Formula & Case & Method & Remark & Result \\
\hline
clean Si(001)-(2×1) surface & band of the As-H stretch of AsH2 bonded to Ge (the higher in wavenumber of 2 such; one mode per cell) at the reacting site after the step AsH3(g) → AsH2* + H* (at neighbouring atoms of two dimers in one row (bare Ge and bare Ge)), computational cell 2.4 nm² in area & DFT (PBEsol) & not checked against measurements; the product may have lower forms; rough, from few k-points & infrared intensity (per cell, summed over both in-plane directions) 35 km/mol \\
amorphous SiO2 surface carrying 4.1 × 10¹⁴ OH/cm² & band of the O-H stretch of hydrogen-bonded OH bonded to Si (the 3rd highest in wavenumber of 3 such; one mode per cell) at the reacting site before the step O-H* + SiMe3Cl → O-SiMe3* + HCl, computational cell 1.5 nm² in area & r2SCAN+rVV10 & not checked against measurements; one small patch, and a learned potential made the glass & infrared intensity (per cell, field normal to the surface) 31 km/mol \\